{"formula": "reaction Ti(CH3)2Cp2(g) + 5 Al(CH3)3(g) + 17/2 H2(g) → Al3Ti(s) + 2 AlCp(g) + 17 CH4(g)", "xc": "optB88-vdW//rev-vdW-DF2", "remark": "this method missed its lab check, putting depositions too far uphill", "electronic energy change of the reaction, ΔE [eV]": -8.83, "Gibbs free energy of reaction at 200 °C and 1 bar partial pressure of each gas [eV]": -8.97, "Gibbs free energy of reaction at 300 °C and 1 bar partial pressure of each gas [eV]": -9.27, "Gibbs free energy of reaction at 400 °C and 1 bar partial pressure of each gas [eV]": -9.50}
{"formula": "cluster of 4 cobalt atoms on the otherwise adsorbate-free (110) face of rutile TiO2", "case": "lowest-lying isomer found, unreacted with the support", "xc": "rev-vdW-DF2", "remark": "the same calculation in r2SCAN+rVV10 missed its lab check; includes a change of depth between the clusters; another search's cluster is lower in this method; depends on the slab's thickness", "splitting energy into 2-atom + 2-atom adsorbed clusters [eV]": 0.79}
{"formula": "Ru(CH3CH(CH2)CH3)Cl3* → RuCl3* + CH3CH(CH2)CH3* on the Al/Ru-terminated RuAl(110) surface", "xc": "r2SCAN+rVV10//rev-vdW-DF2", "remark": "this method puts whole depositions too far uphill; the slab's lower magnetic state isn't used", "ΔEr (each adsorbed species calculated separately) [eV]": 0.32}
{"formula": "osmium (Os)", "sg": "P6_3/mmc", "case": "vacancy-mediated migration of nickel, substituting for Os, as a complex with a vacant Os site", "xc": "r2SCAN meta-GGA", "remark": "not checked against measurements", "in-plane migration barrier, (001) plane [eV]": 2.82, "upper limit on the migration energy for diffusion in all three dimensions [eV]": 2.92, "E_saddle,max (solute hops) − E_min (solute–vacancy pair) [eV]": 1.77, "solute–vacancy binding energy (positive = attractive) [eV]": 0.23}
{"formula": "AlH2(EtCp) adsorbed on Al-terminated Ni2Al3(10-11)", "xc": "RPBE//rev-vdW-DF2", "remark": "the same calculation in rev-vdW-DF2 missed its lab check; an adsorbate's ring lies on the surface, and has nearly left its metal", "adsorption energy (negative values indicate binding) [eV]": -0.83, "formation energy relative to Al(s), CH4(g) and H2(g) [eV]": 7.82}
{"formula": "hydroxyl-covered β-Ga2O3(010) slab with 5.8 terminal and 5.8 bridging OH per nm² of surface", "case": "Ti atom (in C9H21O3Ti; bonded to 3 O, and to 3 O of the surface) of the adsorbed product of the step O-H* + Ti(OiPr)4 → O-Ti(OiPr)3* + iPrOH, adsorbed at a surface density of 0.73 × 10¹⁴ per cm²", "xc": "r2SCAN ΔSCF on r2SCAN+rVV10 geometries", "remark": "not checked against measurements; the product may have lower forms; less sure for a transition metal in a compound", "core-level Ti 2p3/2 binding-energy shift (relative to Ti bonded to 4 O in gaseous Ti(OiPr)4) [eV]": 0.65, "initial-state part of the Ti 2p3/2 shift (relative to Ti bonded to 4 O in gaseous Ti(OiPr)4) [eV]": 1.89, "final-state (screening) part of the Ti 2p3/2 shift (relative to Ti bonded to 4 O in gaseous Ti(OiPr)4) [eV]": -1.24}
{"formula": "HfO2 (amorphous, surface OH: 6.7 nm⁻²)", "case": "band of the bend of OH bonded to two Hf (the highest in wavenumber of 7 such; one mode per cell) at the reacting site after the step O-HfCl3* + H2O → O-HfCl2(OH)* + HCl (earlier: HfCl4 binds at O-H and loses Cl as HCl), in-plane cell area of 1.2 nm²", "xc": "DFT (PBEsol)", "remark": "not checked against measurements; one small patch, and a learned potential made the glass; the product may have lower forms; rough, from few k-points", "IR intensity per cell summed over both in-plane directions [km/mol]": 210}
{"formula": "t-phase ZrO2 (P42/nmc) with 3.12% Be (cation-site basis) and 1.56% compensating O vacancies (O-site basis)", "case": "in-plane lattice fixed to the polar phase's (001) plane at 0% biaxial strain, most stable orientation of this phase, one Zr31BeO63 special quasirandom structure", "xc": "HSE06 on r2SCAN+rVV10 geometries", "remark": "the same calculation in r2SCAN+rVV10 missed its lab check", "energy difference from the polar Pca2_1 film, E − E_film(Pca2_1) [meV per formula unit]": 6.6}